Computed values

Within GGA-PBEsol, RuAl (CsCl prototype), Σ5 (310)[001] symmetric tilt grain boundary, interstitial B (1 solute atom per 0.84 nm²) (remark: not checked against measurements) is found to have a Rice-Wang change in work of separation per solute atom, solute at its most stable site on either fracture surface (negative if embrittling) of 0.08 eV.

substitutional Ta at the Ni site of the Σ5 (310)[001] symmetric tilt grain boundary in CsCl-type NiAl (1 solute atom per 0.78 nm²) was studied in r²SCAN (remark: not checked against measurements; the host has moments that may be an artifact), where its ΔW_sep per solute atom (Rice-Wang), as-cleaved solute site, negative for embrittlement equals 1.36 eV, its ΔW_sep (solute at its as-cleaved surface site) equals 0.28 J/m² and its solute segregation energy to the free surface of NiAl, substitutional bulk reference, no migration to another surface site after cleavage (negative favours segregation) equals -0.87 eV.

Within GGA-PBEsol, Mg at the Σ3 (112)[1-10] symmetric tilt grain boundary in fcc Cu (one solute atom per 0.63 nm²) (remark: only its sign in r2SCAN was checked against measurements) is found to have a ΔW_sep per solute atom (Rice-Wang), as-cleaved solute site, negative for embrittlement of -0.12 eV.

Within RPBE, S at the Σ5 (210)[001] symmetric tilt grain boundary in bcc Mo (one solute atom per 0.89 nm²) (remark: only its sign in r2SCAN was checked against measurements) is found to have a ΔW_sep per solute atom (Rice-Wang), as-cleaved solute site, negative for embrittlement of -1.67 eV.